Crystal  Case  Functional  Remark  Result
β-Si$_3$N$_4$(0001) with respective NH$_2$ and NH surface densities of 6.0 and 6.0 nm⁻²  reaction B-N-H* + BCl3 → B-N-BCl2* + HCl (next cycle's ligand exchange; following N-H* + BCl3 → N-BCl2* + HCl and then N-BCl2* + NH3 → N-BCl(NH2)* + HCl and then N-BCl(NH2)* + NH3 → N-B(NH2)2* + HCl; the grafted B is bonded to one NH of the surface), 1.50 nm² surface cell  HSE06-D3(BJ)//r²SCAN+rVV10  -  computed gap between the highest occupied and lowest unoccupied levels of the unreacted thin slab (surface states included) 4.17 eV; highest occupied level of the slab relative to the vacuum level before the reaction -4.91 eV; slab ε$_{LUMO}$ referenced to the vacuum level (before reaction) -0.74 eV; computed HOMO–LUMO gap of the thin slab after reaction (including surface states, any gaseous by-product removed) 4.42 eV; vacuum-referenced highest occupied level of the reacted slab once any volatile product has desorbed -5.52 eV; vacuum-aligned lowest empty level of the slab after reaction and purge of any gaseous product -1.10 eV
Si(100)-(2×1):H with one H per dimer atom  etch step (*Si)2(*SiH)SnH + H(g) → (*Si)2SnH2 + *SiH• (H• breaking the Sn-Si dimer bond, from the Sn side; Sn in place of the reacting Si atom), 1.18 nm² supercell  HSE06-D3(BJ)//r²SCAN+rVV10  its k-points omit Γ, so the gap may be too wide  computed gap between the highest occupied and lowest unoccupied levels of the thin slab before reaction, including surface states 2.08 eV; highest occupied level of the slab relative to the vacuum level before reaction -5.39 eV; position of the slab's lowest empty level prior to reaction, with the vacuum level set to zero -3.31 eV; computed thin-slab energy gap with the products still on the surface, taking surface states into account 1.71 eV
α-cristobalite SiO2(101) with 4.9 single silanols per nm²  reaction O-SiCl3* + H2O2 → O-SiCl2(OOH)* + HCl (co-reactant's ligand exchange; following O-H* + SiCl4 → O-SiCl3* + HCl; the grafted Si is bonded to one O of the surface), 1.63 nm² cell  HSE06-D3(BJ)//r²SCAN+rVV10  -  computed gap between the highest occupied and lowest unoccupied levels of the unreacted thin slab (surface states included) 7.69 eV; highest occupied level of the slab relative to the vacuum level before the reaction -9.15 eV; slab ε$_{LUMO}$ referenced to the vacuum level (before reaction) -1.46 eV; computed band gap E$_g$ of the thin slab with surface states at the transition-state geometry 5.97 eV; computed HOMO–LUMO gap of the thin slab after reaction (including surface states, any gaseous by-product removed) 7.46 eV; vacuum-referenced highest occupied level of the reacted slab once any volatile product has desorbed -9.02 eV
bare α-Al2O3(0001)  reaction SiH(NMe2)3 → SiH(NMe2)2* + NMe2* (dissociative adsorption), 1.37 nm² surface cell  HSE06-D3(BJ)//r²SCAN+rVV10  -  computed gap between the highest occupied and lowest unoccupied levels of the unreacted thin slab (surface states included) 6.16 eV; highest occupied level of the slab relative to the vacuum level before the reaction -7.44 eV; slab ε$_{LUMO}$ referenced to the vacuum level (before reaction) -1.28 eV; computed band gap E$_g$ of the thin slab with surface states at the transition-state geometry 5.36 eV
Ge(110):H (1 H per top Ge)  etch step (*Ge)(*GeH)2GeCl + HF(g) → (*Ge)(*GeH)GeClF + *GeH2 (HF breaking the Ge-Ge chain bond), 1.36 nm² supercell  r²SCAN+rVV10  its k-points omit Γ, so the gap may be too wide  computed gap between the highest occupied and lowest unoccupied levels of the thin slab before reaction, including surface states 2.13 eV; computed energy gap E$_g$ of the thin slab with its surface states at the transition state 1.48 eV; computed thin-slab energy gap with the products still on the surface, taking surface states into account 1.91 eV
clean GaN(11-20) surface  reaction C3H8(g) → CH(CH3)2* + H* (dissociative adsorption; CH(CH3)2 goes to the Ga atom and H to the N atom) at two bonded surface atoms (bare Ga and bare N), 1.14 nm² surface cell  HSE06-D3(BJ)//r²SCAN+rVV10  its k-points omit Γ, so the gap may be too wide  computed gap between the highest occupied and lowest unoccupied levels of the unreacted thin slab (surface states included) 3.94 eV; highest occupied level of the slab relative to the vacuum level before the reaction -6.65 eV; slab ε$_{LUMO}$ referenced to the vacuum level (before reaction) -2.70 eV; computed band gap E$_g$ of the thin slab with surface states at the transition-state geometry 3.53 eV; computed E$_{LUMO}$ − E$_{HOMO}$ of the thin slab with the products on the surface (surface states counted) 3.39 eV